First-principles data

Within DFT-PBEsol, HfTi3Si2Ge2 (space group Pm) (at 3 GPa) is found to have a density of states within about 0.2 eV of the Fermi level of 0.276 states/eV per atom.

strontium lanthanum gallate (space group No. 107) (ε<sub>biax</sub> = -1% in the (100) plane) was studied in PET-MAD-S 1.6 (machine-learned potential), where its energy relative to the unstrained cell equals 2.336 meV/atom and its mean in-plane stress, positive in tension equals -2.872 GPa.

Within SevenNet-0 (machine-learned potential), BO<sub>4</sub>Sb (space group No. 141) is found to have an elastic constant C44 of 115.4 GPa, a Poisson's ratio (Hill average) of 0.261, a longitudinal speed of sound in a polycrystal of 7.771 km/s, a transverse speed of sound in a polycrystal of 4.417 km/s and an elastic Debye temperature of 692.2 K.

ordered Sn<sub>0.4</sub>Si<sub>0.6</sub> (space group No. 166) was studied in DFT-PBE, where its density of states within about 0.2 eV of the Fermi level equals 0.137 states/eV per atom.

Within DFT-PBEsol, ordered Si<sub>0.5</sub>Ge<sub>0.5</sub> (space group No. 8) is found to have a lattice constant a of 13.00 Å, a lattice constant b of 3.921 Å, a lattice constant c of 6.789 Å, a density of 3.927 g/cm³, a mean distance to the nearest neighbour of 2.376 Å and a β of the conventional cell of 100.0 °.

Si<sub>8</sub>VW<sub>3</sub> (space group No. 12) was studied in PW91, where its density of states within about 0.4 eV of the Fermi level equals 0.244 states/eV per atom.

Within SevenNet-0 (machine-learned potential), Sr5Zr3Si8 (space group C2) is found to have a formation energy of -0.46 eV/atom.

A 2D sheet of yttrium triiodide was studied in DFT-HSE06, where its electron affinity equals 3.15 eV.

ordered Mg<sub>0.5</sub>Zn<sub>0.5</sub>O (space group No. 8) (biaxially strained by +3% in the (001) plane, cell otherwise fixed) was studied in DFT-PBEsol, where its mean distance to the nearest neighbour equals 2.006 Å, its shortest distance from O to its first shell of neighbours equals 2.000 Å and its longest distance from O to its first shell of neighbours equals 2.032 Å.

NbSi<sub>8</sub>Ti<sub>2</sub>V (space group No. 21) was studied in PET-MAD-S 1.6 (machine-learned potential), where its bulk modulus equals 148 GPa.

Within DFT-PBEsol, CaCu<sub>2</sub>S<sub>4</sub>Zr (space group No. 7) (ε<sub>biax</sub> = +1.2% in the (100) plane) is found to have a lattice constant a of 6.205 Å, a lattice constant b of 6.856 Å, a lattice constant c of 6.586 Å, a density of 4.613 g/cm³, a mean distance to the nearest neighbour of 2.353 Å and a shortest distance from Zr to its first shell of neighbours of 2.553 Å.

When GeS (amorphous) is measured, the density is 3.31 g/cm³. Within rev-vdW-DF2, cubic germanium(II) sulfide (space group No. 225) is found to have a lattice constant a of 5.411 Å, a density of 4.390 g/cm³, a mean distance to the nearest neighbour of 2.705 Å and a shortest distance from Ge to another atom of 2.705 Å.

ordered Mo<sub>0.5</sub>W<sub>0.5</sub>O<sub>3</sub> (space group No. 123) was studied in DFT-PBE (remark: doubtful: the gap is so narrow that the bands may be inverted), where its electron effective mass equals 0.22 m_e.

Within MACE-MPA-0 (machine-learned potential), a 2D sheet of S<sub>2</sub>Se<sub>2</sub>SnZr is found to have a formation energy of -0.86 eV/atom.

AuCu<sub>6</sub> (space group No. 166) was studied in PET-OMat-S (machine-learned potential), where its elastic constant C44 equals 37.67 GPa, its Poisson's ratio (Hill average) equals 0.370, its longitudinal speed of sound in a polycrystal equals 4.267 km/s, its transverse speed of sound in a polycrystal equals 1.938 km/s and its elastic Debye temperature equals 276.9 K.

Within DFT-r2SCAN, AlBN<sub>2</sub> (space group No. 115) (remark: doubtful: it includes the strain energy of another functional's geometry) is found to have an energy relative to the C2 structure of 108.9 meV/atom.

Within DFT-PBEsol, Ge<sub>2</sub>Si<sub>3</sub>Sn (space group No. 44) (ε<sub>biax</sub> = +1.2% in the (001) plane) is found to have a volume of 23.3 Å³/atom.

Within DFT-PBE, NaCl-type stannous sulfide (ε<sub>biax</sub> = +2% in the (001) plane) is found to have an energy relative to the unstrained cell of 7.971 meV/atom and a mean in-plane stress, positive in tension of 2.512 GPa.

Within DFT-PBEsol, AgAlCoCu (space group No. 119) (ε<sub>biax</sub> = +1% in the (001) plane) is found to have a calculated band gap of 0.00 eV.

Within SevenNet-0+D3(BJ) (machine-learned potential), brownmillerite barium indium oxide is found to have a formation energy of -2.18 eV/atom.

lutetium nickel borocarbide (space group No. 139) was studied in rSCAN, where its volume equals 10.4 Å³/atom.

Within DFT-PBEsol, Ga3PAs2 (space group P3m1) (P3m1 order with 17% unlike pairs) is found to have a density of 4.957 g/cm³, a mean distance to the nearest neighbour of 2.405 Å, a lattice constant a of 3.936 Å and a lattice constant c of 19.47 Å.

O<sub>8</sub>PbV<sub>3</sub> (space group No. 65) was studied in MACE-MPA-0 (machine-learned potential) (remark: without LO-TO splitting), where its highest zone-center phonon equals 714 cm-1.

ordered Hf<sub>0.25</sub>Ti<sub>0.75</sub>N (space group No. 65) (ε<sub>biax</sub> = +2% in the (100) plane) was studied in DFT-r2SCAN, where its volume equals 10.4 Å³/atom.